Q: What does r²SCAN give for Sc$_{4}$GeN$_{2}$S (space group P$\bar{6}$m2, No. 187)?
A: The reflectivity at 450 nm is 40 %, the reflectivity at 550 nm is 44 %, the reflectivity at 633 nm is 48 % and the reflectivity at 650 nm is 49 %.